First-principles data

* γ-Sn3N4, (100) surface plane, half a layer of Sn termination above 2 N: DFT-r2SCAN averaged surface energy E_surf 1.78 J/m^2, isotropic part of the mean tensile surface stress 0.6 N/m